First-principles data

r2SCAN gives the Y-H pair (Y_La–H_i) in A-type lanthana (q = +1) (remark: such values missed their lab check, which had only other elements) an initial-state La 3d BE shift vs. pristine bulk (one atom, 4.6 Å from defect center) of 0.12 eV.

r2SCAN predicts that the Hf-N pair (Hf_Al–N_O) in rhombohedral LAO (q = +2) (remark: such values missed their lab check, which had only other elements) has an initial-state La 3d BE shift vs. pristine bulk (one atom at 2.8 Å from the defect center, lower-valued of 2 distinct environments there) of -0.30 eV, an initial-state La 3d core-level shift (CLS, binding-energy scale) from pristine bulk for one atom in the shell 2.8 Å from the defect center, higher in value of the shell's 2 site classes of 0.00 eV, an initial-state Al 2p BE shift vs. pristine bulk (one atom, 2.8 Å from defect center) of 0.07 eV and an initial-state La 3d BE shift vs. pristine bulk (one atom, 3.1 Å from defect center) of 0.26 eV.